First-principles data

According to LAK on r2SCAN geometries, an O atom (bonded to 2 Ga and 1 Zn; 3.53 Å from the defect) at an O vacancy (charge +2; the missing O was bonded to 3 Ga; nearest metals Ga at 1.8 Å, Ga at 1.9 Å, Ga at 2.6 Å, Ga at 3.2 Å and Ga at 3.3 Å) in amorphous Ga-Zn oxide (Ga:Zn = 5:1) (remark: such values missed their lab check; a learned potential made the glass; includes a lasting rearrangement of the glass) has a ¹⁷O NMR quadrupolar coupling parameter C_Q of 5.69 MHz. At the r2SCAN+rVV10//rev-vdW-DF2 level, the reaction Pt(CH3)3(Cp)* → Pt(CH3)2(Cp)* + CH3* on Si-terminated PtSi(011) (axes b < a < c) precovered with 15.8 Si per nm² (simulation cell of 1.58 nm² in the surface plane) (remark: the same calculation in rev-vdW-DF2 missed its lab check on clean surfaces' barriers; the surface itself rearranges; the search may have missed a lower arrangement of the layer) shows a forward barrier Ea,fwd, referenced to the adsorbed reactant of 0.87 eV and an apparent activation energy relative to the gas-phase reactant of 0.20 eV. At the rev-vdW-DF2 level, H adatom on Rh(211) precovered with 2.8 CH2CHCH2 per nm² (simulation cell of 1.07 nm² in the surface plane) (remark: this method missed its lab check on clean surfaces) shows a formation energy relative to H2(g) of -0.44 eV and a shift in adsorption energy vs. the clean surface (positive if weaker) of 0.12 eV. At the DD-PBE0 on r2SCAN geometries level, a single Ir interstitial in bond-switching amorphous SiO2 of ordinary density (defect charge +1, EF at mid-gap, mean over cells (lowest-energy site in each)) (remark: not checked against measurements; the glass is a bond-switching model) shows an insertion energy relative to an isolated Ir atom of -1.33 eV. According to transition-state theory on rev-vdW-DF2//r2SCAN+rVV10, the ligand transfer F* + BCl3 → Cl* + BFCl2, which hands Cl to a top Mg atom (originally bonded to 5 F; already with 1 Cl in place of as many F) on MgF2(110) (lateral cell area of 1.58 nm²) (remark: r2SCAN+rVV10 missed its lab check on barriers; a lower path may exist; the products lie above the transition state) has a log10 of the rate per vacant site in s⁻¹ for barrier crossing from the gas phase, 1 Torr and 150 °C of -2.0, a log10 of the rate per vacant site in s⁻¹ for barrier crossing from the gas phase, 1 Torr and 250 °C of -1.4, a log10 of the rate per vacant site in s⁻¹ for barrier crossing from the gas phase, 1 Torr and 350 °C of -0.9, a base-10 logarithm of the forward rate constant in s⁻¹ at 150 °C, with the adsorbed state as the initial state of 1.6, a base-10 logarithm of the forward rate constant in s⁻¹ at 250 °C, with the adsorbed state as the initial state of 3.8 and a base-10 logarithm of the forward rate constant in s⁻¹ at 350 °C, with the adsorbed state as the initial state of 5.3. According to LAK on r2SCAN geometries, an O atom (bonded to 2 In and 1 Ga at 1.81 to 2.13 Å) in indium gallium oxide (amorphous, 3 In per 1 Ga) (defect-free, melt-quenched sample 7) (remark: such values missed their lab check; a learned potential made the glass) has a ¹⁷O NMR quadrupolar coupling parameter C_Q of 4.57 MHz. According to r2SCAN+rVV10, Pt on Al's site in AlSb [F-43m] (remark: the spin is unsure) has a number of unpaired electrons in the +1 charge state of 0.0, a number of unpaired electrons in the 0 charge state of 1, a number of unpaired electrons in the -2 charge state of 1, a μ_Pt in the PAW sphere at defect charge state q = 0 of 0.27 μ_B and a μ_Pt in the PAW sphere at defect charge state q = -2 of 0.29 μ_B. According to hybrid DFT (HSE06), the complex formed by a Si-on-Hf substitution and a C-on-O substitution in m-HfO2 (O site with Hf coordination number 4 and average bond distance 2.20 Å, supercell moment 1 μB for charge -1, 0 μB for charge -2) (remark: one charge is never the lowest (negative U); the host also self-traps holes; such barriers missed their lab check, and real ones can be far lower) has an Eb (Marcus), hole capture, q = -2 of 1.22 eV. At the DFT (r2SCAN) level, W [Pm-3n] (A15 structure, in shear on (001) along [110], other stresses relaxed) (remark: the structure may change to another form before the highest stress; past the first instability in r2SCAN) shows a min. W-W distance at max. stress (neighbors defined at zero strain) of 2.51 Å and a length of the longest original W–W bond at the stress maximum of 3.31 Å. According to r2SCAN on HSE06 geometries, the complex formed by H in an interstitial position and a Mg-on-Al substitution in θ-Al2O3 (charge +1, spin 1/2, on the Al site with 6 O at a mean 1.93 Å, about C1 symmetry, nucleus: O with 3 Al at 1.77 to 1.87 Å, 2.63 Å from the atom with the most spin) (remark: HSE06, which gave the structure, may spread the hole too far; in a test radical the isotropic part was over 25% off the all-electron value) has a ¹⁷O isotropic hyperfine coupling constant of -12.7 MHz and an anisotropic part b of the ¹⁷O hyperfine interaction (A∥ = a_iso + 2b) of -12.7 MHz. At the PBE0-D3(BJ)/SMD//B3LYP-D4 level, the aqueous cleavage of the Si-O bond of Si-OH at a bridgehead of the cage Si(OSiH2O)3SiH (a cluster model of SiO2) by H3PO4 (3 further explicit waters, etchant at 1 mol/L, associative path) (remark: this method missed its lab check) shows a ΔG‡(25 °C, largest rise from reactants or any earlier minimum) of 64.4 kJ/mol and a decadic logarithm of the Eyring–Polanyi rate per bond in s⁻¹ at 25 °C with etchant at 1 mol dm⁻³ of 1.5. At the DFT-PBEsol level, La/Sc co-doped CaTiO3 perovskite (4 La replacing Ca and 4 Sc replacing Ti per 8 f.u.) (single stress-free SQS cell, P1, axes apc ≤ bpc ≤ cpc) (remark: the same calculation in PBEsol on the r2SCAN+rVV10 structure missed its lab check) shows an aa component of the electronic dielectric tensor of 5.37, a high-frequency dielectric constant along b of 5.44 and an optical dielectric constant along the c axis of 5.40. According to r2SCAN+rVV10, the reaction Si-C + CH3OH → Si-OCH3 + H-C of one molecule with one Si-C bond in silicon oxycarbide (amorphous, 9 at% C, 0 at% H, model formula Si42C10O64) (scission of one typical 1.95 Å bond, first shell of attacked Si: 2 O + 2 C, of departing C: 4 Si, Si–C–Si angles involving this bond 96°, 103° and 127°) (remark: this method missed its lab check on reaction energies; the glass is a bond-switching model) has a net reaction energy E_rxn (reference: molecule in vacuum and empty glass matrix, negative values favorable) of 0.73 eV. At the PW6B95-D3(BJ)//ωB97X-D3(BJ) level, the gas-phase reaction between MoBr4 and SiH2 yielding the insertion product Mo(SiH2Br)Br3 (remark: the same calculation in ωB97M-V missed its lab check on transition metals' reaction enthalpies) shows a ΔH_rxn at 298 K of -231.3 kJ/mol. At the rev-vdW-DF2 level, MoSi2(s) formation via MoI4(g) + 4 SiH3Cl(g) → MoSi2(s) + 2 SiCl2(g) + 6 H2(g) + 2 I2(g) (remark: this method missed its lab check, putting depositions too far uphill) shows a ZPE-uncorrected reaction energy (electronic energies only) of 1.79 eV, a thermodynamic driving force as ΔG of reaction at 200 °C, each gas at 1 bar of -1.09 eV, a thermodynamic driving force as ΔG of reaction at 300 °C, each gas at 1 bar of -1.63 eV and a thermodynamic driving force as ΔG of reaction at 400 °C, each gas at 1 bar of -2.17 eV. According to ωB97X-D3(BJ), the activated complex [Ti(CH3CH(CH3)O)4·SiH4]‡ of the gas-phase silylation to Ti(CH3CH(CH3)O)3(SiH3) + CH3CH(CH3)OH (reaction path with spin multiplicity 1) has a bond-forming H···O distance of 1.15 Å and a MBO of the forming H–O bond of 0.47. According to B2GP-PLYP-D3(BJ)//ωB97X-D3(BJ), the gas-phase dissociative ionization e⁻ + Mg(NH2)(NHtBu) → Mg(NHtBu)⁺ (rearranged) + NH2 + 2 e⁻ (remark: not checked against measurements) has a thermodynamic energy threshold E_thr at 0 K of 10.19 eV. At the r2SCAN+rVV10 level, a surface Mo atom (bonded to 2 O and 10 Mo, and to N of the adsorbate; 1.0 Å below the adsorbate-free surface's top heavy atom) beside intact adsorbed Hf(NEtMe)4 on Mo(110)-(2×1)-O (θ = 1/2, 3-fold hollow sites) (adsorbate coverage of 0.55 per nm²) (remark: at best metastable, as a reacted form is lower) shows a d_min(Mo–O) of 2.08 Å, a longest Mo-O bond distance of 2.12 Å, a shortest Mo-Mo bond distance of 2.53 Å, an upper end of the Mo–Mo bond-length range of 3.32 Å and an interatomic distance of the Mo-N bond (substrate to adsorbate) of 2.42 Å. According to r2SCAN with semicore states, a Ga atom (bonded to 4 O at 1.80 to 1.88 Å) (the lower in coupling of 2 such) in gallium zinc oxide (amorphous, 1 Ga per 1 Zn) (defect-free, melt-quenched sample 6) (remark: such values missed their lab check; a learned potential made the glass) has a ⁷¹Ga C_Q of -15.6 MHz. According to r2SCAN on r2SCAN+rVV10 geometries, a free-standing (100) film of 4 cation layers cut from polar orthorhombic (Pca21) Hf0.5Zr0.5O2 (polar axis c, Hf and Zr in alternate planes, with 2 × (O replaced by 2 F) on each face per 26 Å² cell) (remark: not checked against measurements; the bare film is only metastable) has a substitution energy per O replaced with 2 F, relative to the clean slab, with HF as reactant and H2O as by-product (negative if exothermic) of -2.224 eV. According to r2SCAN ΔSCF on r2SCAN+rVV10 geometries, a Cl atom (in Cl3Ti; bonded to Ti, and to Ti of the surface; one of 2 alike) of the adsorbed product of the step TiCl4 → TiCl3* + Cl* on bare rutile-phase TiO2 (110) substrate (adsorbate coverage of 0.87 per nm²) (remark: its lab check passed, but had no case like this; the product may have lower forms) has a Cl 2p3/2 core-level binding energy (CLBE, from the surface's pre-adsorption vacuum level, aligned to one measured peak) of 204.07 eV. According to RPBE, isolated Mo(ads) at step B (triangular microfacet) of Ag(111) (remark: the same calculation in r2SCAN+rVV10 missed its lab check on metal adatoms; the adatom is metastable, as it's lower once it enters or rearranges the surface) has an adatom adsorption energy at the lower step edge, referenced to the isolated atom (negative if bound) of -2.033 eV. According to transition-state theory with Eckart tunneling on r2SCAN-D4//ωB97X-D3(BJ), the homogeneous gas-phase protolytic reaction between SiHCl3 and CH3C(O)OH producing SiCl3OC(CH3)(O) and H2 (remark: the same calculation in ωB97M-V missed its lab check on rates) has a log10 of the high-pressure-limit rate constant (cm³ molecule⁻¹ s⁻¹) at 100 °C of -23.7, a log10 of the high-pressure-limit rate constant (cm³ molecule⁻¹ s⁻¹) at 200 °C of -21.9, a log10 of the high-pressure-limit rate constant (cm³ molecule⁻¹ s⁻¹) at 300 °C of -20.7 and a log10 of the high-pressure-limit rate constant (cm³ molecule⁻¹ s⁻¹) at 400 °C of -19.9. At the PBEsol in Quantum ESPRESSO on r2SCAN+rVV10 geometries level, a shorted capacitor of polar (Pca21) HfO2 (001) between Ni-ended NiSi2(001) electrodes (8 cation planes thick, fluorite-type NiSi2 strained to fit the film, abrupt single-domain model, polarization counted from cubic fluorite) (remark: not checked against measurements; the electrode is strained by up to 6.7%) shows an out-of-plane electric field Ez inside the film (negative if antiparallel to P) of 3.1 MV/cm.